{"compound": "α-Ga2O3", "space_group": "R-3c", "system": "Re on Ga's site", "method": "DD-RSH-CAM", "remark": "spin-orbit coupling matters here, and is left out; less sure for a partly filled d or f shell; the host's gap may be too wide", "(+1/0) thermodynamic transition level above the valence band edge [eV]": 5.56, "(+1/0) thermodynamic transition level below the conduction band edge [eV]": 0.33}